Calculated properties

amorphous InGaZnO4 (cooled at 3 K/ps), In atom (with a share of the trapped electrons; neighbours O at 2.06, 2.21, 2.41 and 2.42 Å; nearest metal In at 2.85 Å; 2.13 Å from the defect) at an O vacancy holding one H (charge -1; as H on metal; the missing O was bonded to 2 In, 1 Ga and 1 Zn; nearest metals In at 1.3 Å, In at 2.1 Å, Ga at 2.3 Å, Zn at 2.7 Å and Ga at 3.4 Å)
functional: r2SCAN ΔSCF
remark: not checked against measurements; a learned potential made the glass; metals trap two of the electrons, and in HSE06 such forms are almost never as stable as charge +1; without the cell's charged background, about 0.2 eV higher per unit of positive charge
ΔEB(In 3d) with respect to the pristine-film In average: -0.30 eV